Calculated properties

Task: estimate the GGA-PBE result for the (010) surface of Sr4In2PN (Amm2) (7.9 Å film) (remark: doubtful).
Answer: density of states within about 0.2 eV of the Fermi energy 0.406 states/eV per atom

Q: What does GGA-PBE give for Pb substituting for Ca in Ca2NiH4 (Cmmm) (1 in 8) (remark: doubtful: it includes the strain energy of another functional's geometry)?
A: The energy of substitution is 1.30 eV.